KBi2NbO6 (space group R3, No. 146)
functional: TASK
remark: doubtful
directionally averaged hole effective mass (harmonic mean): 2.360 m₀

ZrMo2O8 (space group P-3m1), +1% uniaxial strain along [1-100]
functional: r²SCAN+D3(BJ)
remark: doubtful: it relaxed to a cell whose proportions differ from the given one's by over 8%
directionally averaged hole effective mass (harmonic mean): 2.573 m₀
E_strained − E_unstrained: 0.292 meV per atom
axial stress under uniaxial loading (tensile positive): 0.599 GPa

Pb2ZrO2Se2 (space group I4/mmm, No. 139)
functional: PBEsol
directionally averaged hole effective mass (harmonic mean): 0.260 m₀
G_Hill: 47.50 GPa
Young's modulus (Voigt–Reuss–Hill average): 121.2 GPa
C11: 211.0 GPa
C12: 90.96 GPa

C12H10Cl2HgN2O4 (space group P-1, No. 2), at a pressure of 2 GPa
functional: rVV10
remark: doubtful
directionally averaged hole effective mass (harmonic mean): 1.946 m₀

KNbO3 (space group Pm-3m), at 12 GPa
functional: HSE06
remark: doubtful
directionally averaged hole effective mass (harmonic mean): 1.322 m₀

BaGa2P2O7 (space group R32, No. 155), using the BaGa2B2O7 cell parameters
functional: PBEsol
remark: doubtful: a control may not isolate what it is meant to, or may not be quite as described
directionally averaged hole effective mass (harmonic mean): 1.730 m₀

Sn2Pb2GeSTe4 (space group Imm2), -1% biaxial strain in the (001) plane
functional: r2SCAN
directionally averaged hole effective mass (harmonic mean): 0.084 m₀
E_strained − E_unstrained: 2.527 meV per atom
direction-averaged in-plane stress σip (positive for tension): -1.221 GPa

wurtzite GaAs
functional: LDA
directionally averaged hole effective mass (harmonic mean): 0.076 m₀
lab value: GaAs (F-43m): hole mass = 0.45 m_e (valence band mass)

LaTiNO2 (space group I212121, No. 24), (001)-plane biaxial strain: +3%
functional: r²SCAN+rVV10
directionally averaged hole effective mass (harmonic mean): 1.051 m₀
E_strained − E_unstrained: 25.97 meV per atom
direction-averaged in-plane stress σip (positive for tension): 11.12 GPa

AuTaBr6 (space group R-3, No. 148)
functional: HSE06
remark: doubtful
directionally averaged hole effective mass (harmonic mean): 0.704 m₀

cinnabar-type HgSe (space group P3221), +1.2% shear strain between [11-20] and [1-100]
functional: rev-vdW-DF2
remark: doubtful: two programs disagree under rev-vdW-DF2
directionally averaged hole effective mass (harmonic mean): 1.550 m₀
lab value: unstrained HgSe (zinc blende, F-43m): hole mass = 0.78 m_e (single value)

Mg3SnSSe3 (space group Cm, No. 8)
functional: PBEsol
directionally averaged hole effective mass (harmonic mean): 0.458 m₀

Li3AgAl4O8 (space group R-3m)
functional: AM05
remark: doubtful
directionally averaged hole effective mass (harmonic mean): 1.530 m₀

SrNiTeO6 (space group P312)
functional: PBEsol
directionally averaged hole effective mass (harmonic mean): 3.220 m₀
G_Hill: 50.49 GPa
Young's modulus (Voigt–Reuss–Hill average): 130.9 GPa
C11: 223.9 GPa
C12: 96.69 GPa

CCl3F3Ge (space group C2/m), on the lattice of CCl3F3Si
functional: r²SCAN+D3(BJ)
remark: doubtful
directionally averaged hole effective mass (harmonic mean): 3.447 m₀

PtSi2O4 (space group P21/c, No. 14)
functional: r²SCAN+rVV10
directionally averaged hole effective mass (harmonic mean): 0.657 m₀

BaPd2Te4 (space group P21/m)
functional: mBEEF
directionally averaged hole effective mass (harmonic mean): 0.696 m₀

BeZnSiGeAs4 (space group C2), C2 order
functional: r2SCAN
directionally averaged hole effective mass (harmonic mean): 0.209 m₀
ΔE vs. I-4 order: -2.958 meV per atom

In4TeSeS2 (space group P1)
functional: rev-vdW-DF2
directionally averaged hole effective mass (harmonic mean): 0.155 m₀
relative energy taking the Cm atomic ordering with 50% unlike-species pairs as zero: -1.467 meV per atom

high-pressure clinoenstatite (MgSiO3)
functional: PBEsol
remark: doubtful
directionally averaged hole effective mass (harmonic mean): 2.559 m₀

HfTiO4 (space group Pm, No. 6)
functional: PBEsol
directionally averaged hole effective mass (harmonic mean): 1.258 m₀
G_Hill: 96.37 GPa
Young's modulus (Voigt–Reuss–Hill average): 254.4 GPa
VRH Poisson's ratio: 0.320
vL (polycrystal): 6.789 km s⁻¹

ScGeIO6 (space group P312)
functional: r2SCAN
remark: doubtful: the cell's symmetry or starting geometry may have kept it from a lower structure
directionally averaged hole effective mass (harmonic mean): 0.610 m₀
50th-percentile optical transition energy: 7.132 eV

CsIBr6 (space group P-1)
functional: MGGAC
remark: doubtful
directionally averaged hole effective mass (harmonic mean): 1.405 m₀

C3I3As3 (space group R-3c), at 3 GPa
functional: rVV10
directionally averaged hole effective mass (harmonic mean): 0.827 m₀